* interstitial C at the coincidence interface of B20 CoSi(001) with two sheets of graphene, one solute atom per 0.77 nm², matched at 4:15 surface cells, rotated by 15°, graphene strained by 0.8% and -3%: RPBE+D4 (remark: not checked against measurements; an idealized interface, with no sites tried inside the graphene; the interface was relaxed in a higher electronic state) minimum segregation energy over all sites, referenced to an interstitial site in bulk CoSi (negative = attractive) -2.56 eV
* interstitial H at the coincidence interface of B20 CoSi(001) with O-terminated α-quartz SiO2(0001), areal solute density 1/1.54 nm⁻², commensurate 8:7 surface cells, θ = 0°, ε(SiO<sub>2</sub>) = 2.9%, 1.8%: PBEsol (remark: not checked against measurements; an idealized interface, with no sites tried inside the SiO2; the partner has distorted; the host has moments that may be an artifact; the interface was relaxed in a higher electronic state) minimum segregation energy over all sites, referenced to an interstitial site in bulk CoSi (negative = attractive) -1.04 eV